Computed values

According to HSE06, monoclinic Pd1 Sr1 in P2_1/m has a theoretical bandgap energy of 0.00 eV.